r²SCAN+rVV10 predicts that C12H4N2S2 [P-1] has a G of 5.4 GPa, an elastic modulus (E) of 14.2 GPa, a Poisson's ratio ν of 0.32, a calculated density of 1.67 g/cm3, a hydrostatic bulk modulus of 12.2 GPa and a universal anisotropy factor AU of 5.9.